Computed values

Formula & System & Theory & Mixing energy relative to isostructural WMoS$_2$Te$_2$ and WMoSe$_2$Te$_2$ sheets [meV atom⁻¹] \\
\hline
MoSSeTe$_2$W & two-dimensional crystal & DFT (r2SCAN) & -2.769 \\